{"formula": "an extra Ge atom in organosilicate glass (SiCOH) with one methyl group to each Si", "case": "charge 0, mean over cells' lowest sites", "xc": "r2SCAN", "remark": "not checked against measurements; the glass is a bond-switching model", "formation energy in the Ge-rich limit (bulk Ge reference) [eV]": 1.96, "solution energy with a gas-phase Ge atom as reference [eV]": -1.92}
{"formula": "W2C", "sg": "P-31m, trigonal", "case": "oxygen trapped by the carbon vacancy, the lowest of the inequivalent C sites, O next to 4 W and 2 C, including the vacancy's formation, O taken from O2 gas, removed C referred to the pure element", "xc": "r2SCAN+rVV10 on rescaled r2SCAN geometries", "remark": "not checked against measurements", "energy of solution ΔE_sol (ZPE not included) [eV]": -1.20, "solution energy E_sol with r²SCAN ZPE [eV]": -1.14}
{"formula": "sp²-bonded a-BN with one extra Y atom", "case": "charge +1, Fermi level at mid-gap, mean over cells' lowest sites", "xc": "r2SCAN", "remark": "not checked against measurements; the glass is a bond-switching model; the glass settled further in some cells", "formation energy in the Y-rich limit (bulk Y reference) [eV]": -2.06, "solution energy with a gas-phase Y atom as reference [eV]": -6.17}
{"formula": "HfN", "sg": "Fm-3m", "case": "Fe on N's site, rich limits set by the pure elements or spontaneous vacancies, ignoring other compounds", "xc": "PBEsol on r2SCAN geometries", "remark": "not checked against measurements", "Fe impurity formation energy in the Hf-rich limit, referenced to bulk Fe [eV]": 2.83, "Fe impurity formation energy in the N-rich limit, referenced to bulk Fe [eV]": 4.73}
{"formula": "Ni2Al3", "sg": "P-3m1, trigonal", "case": "substitutional germanium on the aluminum site, the lowest of the inequivalent sites, rich limits set by the pure elements or spontaneous vacancies, ignoring other compounds", "xc": "PBEsol on r2SCAN geometries", "remark": "not checked against measurements", "Ge impurity formation energy in the Ni-rich limit, referenced to bulk Ge [eV]": -0.75, "Ge impurity formation energy in the Al-rich limit, referenced to bulk Ge [eV]": 0.28}
{"formula": "an extra Co atom in amorphous La2O3", "case": "charge 0, mean over cells' lowest sites", "xc": "r2SCAN+rVV10 on r2SCAN geometries", "remark": "not checked against measurements; a learned potential made the glass; charge or spin leaves the guest in some cells; the glass settled further in some cells", "formation energy in the Co-rich limit (bulk Co reference) [eV]": 1.30, "solution energy with a gas-phase Co atom as reference [eV]": -3.59}
{"formula": "ZrC", "sg": "Fm-3m, cubic", "case": "substitutional tantalum on the zirconium site, rich limits set by the pure elements or spontaneous vacancies, ignoring other compounds", "xc": "PBEsol on r2SCAN geometries", "remark": "not checked against measurements", "Ta impurity formation energy in the Zr-rich limit, referenced to bulk Ta [eV]": -0.76, "Ta impurity formation energy in the C-rich limit, referenced to bulk Ta [eV]": -1.73}
{"formula": "ScAl", "sg": "Pm-3m, cubic", "case": "substitutional iron on the scandium site", "xc": "RPBE on r2SCAN geometries", "remark": "not checked against measurements; may not be converged with the cell's size", "solution energy of Fe relative to bulk Fe and bulk Sc [eV]": 1.19}
{"formula": "an extra Co atom in organosilicate glass (SiCOH) with CH2 as a quarter of its bridges", "case": "charge 0, mean over cells' lowest sites", "xc": "HSE06 on r2SCAN geometries", "remark": "not checked against measurements; the glass is a bond-switching model", "solution energy with a gas-phase Co atom as reference [eV]": -0.95}
{"formula": "TaN", "sg": "P-6m2, hexagonal", "case": "interstitial germanium atom", "xc": "r2SCAN", "remark": "not checked against measurements; it pushes an atom of N off its site", "Ge defect formation energy (reference: elemental bulk Ge) [eV]": 10.19}
{"formula": "single interstitial La atom in a-Zr41Si11N48", "case": "relaxed from the largest voids, mean over sites", "xc": "PBEsol on r2SCAN geometries", "remark": "not checked against measurements; a learned potential made the glass; an estimate, as the glass settled further at some sites", "formation energy in the La-rich limit (bulk La reference) [eV]": -1.07}
{"formula": "interstitial Ni atom in amorphous SiOC with 9% C and no H", "case": "charge +2, Fermi level at mid-gap, mean over cells' lowest sites", "xc": "r2SCAN", "remark": "not checked against measurements; the glass is a bond-switching model", "formation energy in the Ni-rich limit (bulk Ni reference) [eV]": 4.05, "solution energy with a gas-phase Ni atom as reference [eV]": -0.54}
{"formula": "glassy HfAl2O5", "case": "one Ar atom, at one cell's lowest site, centred 2.27 Å from the nearest atom of the undisturbed glass, closest contact Ar to O 2.67 Å", "xc": "r2SCAN+rVV10", "remark": "not checked against measurements; a learned potential made the glass", "energy of solution from the gas phase (negative if energetically favourable) [eV]": 1.07, "zero-point energy correction to the solution energy [eV]": 0.03}
{"formula": "TaB2", "sg": "P6/mmm", "case": "Fe on Ta's site", "xc": "PBEsol on r2SCAN geometries", "remark": "not checked against measurements", "solution energy of Fe relative to bulk Fe and bulk Ta [eV]": 1.20}
{"formula": "Mo3Al", "sg": "Pm-3n, cubic", "case": "substitutional zinc on the molybdenum site, rich limits set by the pure elements or spontaneous vacancies, ignoring other compounds", "xc": "r2SCAN", "remark": "not checked against measurements", "Zn impurity formation energy in the Mo-rich limit, referenced to bulk Zn [eV]": 1.64, "Zn impurity formation energy in the Al-rich limit, referenced to bulk Zn [eV]": 1.30}
{"formula": "glassy TiSi2O6", "case": "one NO molecule, at one cell's lowest site, centred 2.49 Å from the nearest atom of the undisturbed glass, closest contact N to Ti 2.73 Å", "xc": "rev-vdW-DF2 on r2SCAN+rVV10 geometries", "remark": "not checked against measurements; a learned potential made the glass; bonds of the glass change; the search can miss sites where the gas takes an electron or reacts; counted from a lower form of the glass", "energy of solution from the gas phase (negative if energetically favourable) [eV]": -0.30}